DFT results

An O atom (bonded to C, and to Zr of the surface) of intact adsorbed tricarbonyl(1,3-cyclohexadiene)ruthenium on monoclinic ZrO2(-111) hydroxylated to 4.5 bridged OH groups/nm² (coverage 0.75 per nm²) was studied in r2SCAN+rVV10, where its oxygen–carbon bond length equals 1.15 angstrom, its O–Zr(surf) bond length equals 2.69 angstrom and its vertical distance above the highest heavy atom of the adsorbate-free surface equals 1.4 angstrom. An O atom (in CHO2; bonded to C, and to Hf of the surface) of reacted HCOOH (split into CHO2 (on Hf) and H (on N)) on aminated monoclinic HfO2(001), with 3.8 bridging NH2 and 3.8 bridging OH per nm² (coverage 0.95 per nm²) was studied in r2SCAN+rVV10 (remark: the surface is metastable, as it has a lower form; other products may be lower), where its oxygen–carbon bond length equals 1.23 angstrom, its O–Hf(surf) bond length equals 2.35 angstrom and its vertical distance above the highest heavy atom of the adsorbate-free surface equals 0.6 angstrom. An O atom (in C9H21O3Ti; bonded to C and Ti; accepting an H bond from O; one of 3 alike) of the adsorbed product of the step O-H* + Ti(OiPr)4 → O-Ti(OiPr)3* + iPrOH on amorphous Ta2O5 with 4.7 OH per nm² (coverage 0.79 per nm²) was studied in r2SCAN+rVV10 (remark: one small patch, and a learned potential made the glass; the surface is metastable, as it has a lower form; the product may have lower forms), where its oxygen–carbon bond length equals 1.43 angstrom, its oxygen–titanium bond length equals 1.82 angstrom, its acceptor···H separation in the H bond accepted from O–H equals 1.93 angstrom and its vertical distance above the highest heavy atom of the adsorbate-free surface equals 1.0 angstrom. Within r2SCAN+rVV10, an O atom (bonded to C, and to Ru of the surface; one of 2 alike) of intact adsorbed dicobalt hexacarbonyl tert-butylacetylene on pristine RuAl(110) (coverage 1.00 per nm²) (remark: partly dissociated, with a bond stretched by over 18%; at best metastable, as a reacted form is lower) is found to have an oxygen–carbon bond length of 1.23 angstrom, an O–Ru(surf) bond length of 2.26 angstrom and a vertical distance above the highest heavy atom of the adsorbate-free surface of 2.3 angstrom. An O atom (in CO2; bonded to C; accepting an H bond from N) of reacted CO2 (turned into CH2NO2 (with NH2 from the slab, on Al)) on AlN(0001) with 75% NH2 and 25% NH3 on the top-layer Al sites (coverage 1.00 per nm²) was studied in r2SCAN+rVV10 (remark: the slab has an unscreened polarization field; other products may be lower), where its oxygen–carbon bond length equals 1.23 angstrom, its acceptor···H separation in the H bond accepted from N–H equals 1.85 angstrom and its vertical distance above the highest heavy atom of the adsorbate-free surface equals 1.8 angstrom. Within r2SCAN+rVV10, an O atom (in C2F3O2; bonded to C, and to Ga of the surface; one of 2 alike) of the adsorbed product of the step OH* + CF3COOH → O2CCF3* + H2O on hydroxylated (010) face of beta-Ga2O3 bearing 5.8 terminal and 5.8 bridging OH groups per square nanometer (coverage 0.73 per nm²) (remark: the product may have lower forms) is found to have an oxygen–carbon bond length of 1.24 angstrom, an O–Ga(surf) bond length of 2.17 angstrom and a vertical distance above the highest heavy atom of the adsorbate-free surface of 0.1 angstrom. An O atom (in CHO2; bonded to C, and to Ga of the surface; one of 2 alike) of reacted HCOOH (split into CHO2 (on Ga) and H (on N)) on pristine GaN(10-10) (coverage 1.01 per nm²) was studied in r2SCAN+rVV10 (remark: other products may be lower), where its oxygen–carbon bond length equals 1.25 angstrom, its O–Ga(surf) bond length equals 1.97 angstrom and its vertical distance above the highest heavy atom of the adsorbate-free surface equals 1.8 angstrom. Within r2SCAN+rVV10, an O atom (in CHO2; bonded to C, and to 3 Ti of the surface; one of 2 alike) of reacted HCOOH (split into CHO2 (on Ti) and H (on Ti)) on clean (0001) surface of titanium (coverage 0.84 per nm²) (remark: other products may be lower) is found to have an oxygen–carbon bond length of 1.42 angstrom, a minimum O–Ti bond distance to the substrate of 1.99 angstrom, a longest O–Ti bond length to the surface of 2.20 angstrom and a vertical distance above the highest heavy atom of the adsorbate-free surface of 1.3 angstrom.